Computed values

With DD-PBE0 on HSE06 geometries, we obtain for aluminum-site sodium (NaAl) in sapphire (aluminium oxide) (charge -1, spin 1/2, about C1 symmetry, nucleus: Al with 6 O at 1.86 to 1.97 Å, 2.92 Å from the atom with the most spin) a quadrupole coupling constant CQ(²⁷Al) of 1.33 MHz and a net unpaired spin inside the atomic Voronoi polyhedron of -0.003 electrons. Calculations on a complex of aluminum-site hafnium and the nitrogen vacancy (HfAl–VN) in aluminum nitride (AlN) (charge -1, spin 1/2, about C1 symmetry, nucleus: Al with 3 N at 1.93 to 1.96 Å, 2.84 Å from the atom with the most spin) with DD-PBE0 on HSE06 geometries yield a quadrupole coupling constant CQ(²⁷Al) of -5.85 MHz and a net unpaired spin inside the atomic Voronoi polyhedron of 0.144 electrons.